Simulation summary

Q: What does PBEsol give for GaSn2Bi (space group I-42d)?
A: The elastic stiffness coefficient c33 is 59.10 GPa, the elastic stiffness coefficient c44 is 22.95 GPa, the Poisson's ratio from the Hill-averaged bulk and shear moduli is 0.307, the longitudinal sound speed in the polycrystalline material is 3.192 km/s, the polycrystalline transverse sound velocity is 1.685 km/s and the Debye temperature derived from elastic moduli is 174.1 K.

Task: estimate the HLE17 result for a neutral Cu vacancy in LaCuO3 (space group R-3c) (40-atom cell).
Answer: DOS within ~0.4 eV of E_F 0.259 states/eV per atom

Task: estimate the HSE06 result for neutral copper at an interstitial site (Cu_i) in Ag6NbS8Ta (space group P-4m2) (32-atom cell).
Answer: theoretical widest gap in the density of states around E_F 2.187 eV and theoretical E_LUMO − E_HOMO 0.000 eV

Q: What does PBEsol give for Se substituting for O in SrSiO3 (space group Pm-3m) (1 in 24)?
A: The substitutional energy is 7.28 eV.

Task: estimate the r2SCAN result for RbSc5SeTe7 (space group Cm).
Answer: atomic volume 31.4 Å³/atom

Task: estimate the HISS result for a neutral titanium-on-niobium antisite (Ti_Nb) in C3N3NbTi5 (space group P3m1) (48-atom cell).
Answer: DOS within ~0.4 eV of E_F 0.264 states/eV per atom

Task: estimate the optPBE-vdW result for silver replacing magnesium (Ag_Mg) (4-fold site) in Mg9Si5 (space group P6_3/m) (1 in 18).
Answer: DOS within ~0.4 eV of E_F 0.221 states/eV per atom

Task: estimate the LDA result for phosphorus replacing arsenic (P_As) in AsCu5Sn (space group P4/mmm) (1 in 4).
Answer: DOS within ~0.4 eV of E_F 0.268 states/eV per atom

Task: estimate the LDA result for iodine replacing tellurium (I_Te) (site 2 of 2) in Bi3La8SeTe4 (space group R-3m) (1 in 8).
Answer: DOS within ~0.4 eV of E_F 0.510 states/eV per atom

Q: What does LDA give for a neutral carbon-on-germanium antisite (C_Ge) (site 4 of 4) in C2Ge7Sn (space group I-4m2) (50-atom cell)?
A: The DOS within ~0.4 eV of E_F is 0.234 states/eV per atom.

Q: What does r2SCAN give for Zn substituting for Cu (site 1 of 3) in La2NiCu3Si4 (space group P-4m2) (1 in 9)?
A: The DOS within ~0.4 eV of E_F is 0.339 states/eV per atom.

Q: What does PET-OMAD-S (machine-learned potential) give for Ge6Ta2Ti (space group C222)?
A: The atomic volume is 15.7 Å³/atom.

Q: What does PBEsol give for the (110) face of Ga2Mg (space group I4/mmm) (4.3 Å film)?
A: The workfunction is 4.15 eV.

Q: What does r2SCAN give for ruthenium replacing cobalt (Ru_Co) (site 2 of 3) in Co7Rh (space group P-6m2) (1 in 21)?
A: The DOS within ~0.4 eV of E_F is 0.870 states/eV per atom, the DOS spin polarization near E_F is -59.01 %, the net spin magnetic moment per cell is 39.67 μB and the largest single-site spin moment (m_max) is 1.954 μB.

Q: What does AM05 give for Pb7S3Se4 (space group Cm)?
A: The theoretical widest gap in the density of states around E_F is 0.366 eV and the theoretical E_LUMO − E_HOMO is 0.366 eV.

Q: What does BEEF-vdW give for IrRhTi2 (space group Cmcm)?
A: The DOS within ~0.2 eV of E_F is 0.555 states/eV per atom.